Calculated properties

crystal  system  theory  remark  0/-1 CTL referenced to the VBM of amorphous InGa<sub>3</sub>Zn<sub>2</sub>O<sub>8</sub> [eV]  E<sub>CBM</sub>(a-InGa<sub>3</sub>Zn<sub>2</sub>O<sub>8</sub>) − ε(0/-1) [eV]  0/-1 CTL referenced to the VBM of amorphous HfO<sub>2</sub> [eV]  E<sub>CBM</sub>(a-HfO<sub>2</sub>) − ε(0/-1) [eV]
O interstitial near the amorphous HfO<sub>2</sub>/amorphous InGa<sub>3</sub>Zn<sub>2</sub>O<sub>8</sub> interface  0.7 Å into the amorphous HfO2 from interface 1, bonded to 2 O at charge +2, bonded to 2 Hf + 2 Zn at charge -2  HSE06  one site in one model; a metastable level; includes a wider rearrangement of the stack; not converged with the cell's size; this method missed its lab check  2.39  0.47  1.83  3.72